Calculated properties

crystal & space group & system & method & remark & energy per atom referenced to the Fm$\bar{3}$m atomic arrangement [meV/atom] \\
\hline
BaCaTi2O6 & P4/mmm, No. 123 & P4/mmm order with 67% unlike pairs & LAK & doubtful: it includes the strain energy of another functional's geometry & -9.266 \\
BiAgCs$_{2}$Br$_{6}$ & P4/mmm & P4/mmm order with 33% unlike pairs & PW91 & doubtful: it includes the strain energy of another functional's geometry & 48.80 \\
Cs2AgYBr6 & P4/mmm & P4/mmm order with 67% unlike pairs & B3LYP & doubtful: it includes the strain energy of another functional's geometry & 32.18 \\
WMoO6 & P4/mmm & P4/mmm order with 67% unlike pairs & DFT (PBE) & - & -0.381 \\
Ti$_{2}$SrBaO$_{6}$ & P4/mmm & P4/mmm order with 67% unlike pairs & SevenNet-0 (machine-learned potential) & - & -3.180 \\
YNaCs$_{2}$Cl$_{6}$ & P4/mmm & P4/mmm order with 33% unlike pairs & DFT-LDA & - & 78.61 \\